| formula | symmetry | theory | result |
|---|---|---|---|
| SrCaCuGeSi₂ | Fmmm, orthorhombic | DFT-r2SCAN | CIELAB lightness 71; CIELAB a* (+ red, − green) -3; color parameter b* -4; CIELAB chroma C* 5 |
| Ba₃InS₄Cl | I4/mcm, tetragonal | r²SCAN+rVV10 | avg. Bader vol. (Ba) 26.0 Å³; avg. Bader vol. (In) 17.6 Å³; avg. Bader vol. (S) 31.7 Å³; avg. Bader vol. (Cl) 28.4 Å³ |
| CaNiSiO4·H2O | Cc | r²SCAN+U | V/N 10.6 Å³ per atom |
| MoZn₃ | P6₃/mmc, hexagonal | DFT-r2SCAN | spectral reflectance R(λ) at 450 nm 47 %; spectral reflectance R(λ) at 550 nm 47 %; spectral reflectance R(λ) at 633 nm 48 %; spectral reflectance R(λ) at 650 nm 47 % |
| C4H4N6S2 | C2/c | r²SCAN+rVV10 | computed min. direct gap 3.76 eV |
| Fr₂NiCl₄ | I4/mmm, tetragonal | r²SCAN+U+rVV10 | average nickel spin moment with its induced spin polarisation included 2 Bohr magnetons |
| Li₄SrN₂ | I4₁/amd, tetragonal | DFT-r2SCAN | single-crystal elastic constant C11 133 GPa; single-crystal elastic constant C12 9.7 GPa; single-crystal elastic constant C13 25.1 GPa; single-crystal elastic constant C33 127 GPa; single-crystal elastic constant C44 22.5 GPa; single-crystal elastic constant C66 16.0 GPa |
| C18H14ClNO3 | P21 | DFT-HSE06 | computed min. direct gap 4.38 eV; computed Eg^SOC 4.36 eV |
| Cs₆AuI₂Br₃ | C2/m, monoclinic | r²SCAN+rVV10 shifted to the HSE06 gap | absorption threshold for vertical transitions at α = 1 μm⁻¹ 4.08 eV; computed onset energy in excess of the band gap Eg 0.12 eV; absorption threshold for vertical transitions at α = 10 μm⁻¹ 4.09 eV; direct absorption coefficient at 589 nm 0.00 per μm; ideal solar cell efficiency for a 0.5 μm thick absorber with direct absorption only 0.0 % |
| CaZnAsI | R3̄m, rhombohedral | r²SCAN+rVV10 shifted to the HSE06 gap | computed onset energy in excess of the band gap Eg 0.72 eV; absorption threshold for vertical transitions at α = 10 μm⁻¹ 2.97 eV; direct absorption coefficient at 589 nm 0.16 per μm; ideal solar cell efficiency for a 0.5 μm thick absorber with direct absorption only 12.3 % |
| SrAgSi | I-4m2 | DFT-r2SCAN | spectral reflectance R(λ) at 450 nm 39 %; spectral reflectance R(λ) at 550 nm 54 %; spectral reflectance R(λ) at 633 nm 51 %; spectral reflectance R(λ) at 650 nm 50 % |
| La₂RhPt₄Ga₃ | P4̄m2, tetragonal | DFT-r2SCAN | plasma frequency 2.95 eV; root mean square (RMS) electron velocity on the Fermi surface 3.02 ×10⁵ m/s; λ × ρ0 18.7 ×10⁻¹⁶ Ω m²; minimum plasma energy ħω_p 2.51 eV; largest intraband plasma frequency 3.15 eV; ρ × λ (best axis) 16.8 ×10⁻¹⁶ Ω m² |
| HoHTe | P-6m2 | DFT-r2SCAN | mean energy of the filled tellurium 5p states measured from the valence band edge -2.48 eV |
| Mg₁₄CoMnO₁₆ | Pmmm, orthorhombic | r²SCAN+U | V/N 9.4 Å³ per atom |
| Rb₂KGaSb₂ | Ibam, orthorhombic | r²SCAN+rVV10 | principal EFG component Vzz at the Sb site -26.2 ×10²¹ V/m²; Sb-site field-gradient asymmetry parameter 0.34; magnitude of the Sb quadrupole coupling constant 344 MHz; highest pure quadrupole resonance frequency of antimony 101 MHz |
| BaMg₂AgZn | I4mm, tetragonal | DFT-r2SCAN | Re(ε) at 633 nm -8.4; imaginary part of the dielectric function at 633 nm 12 |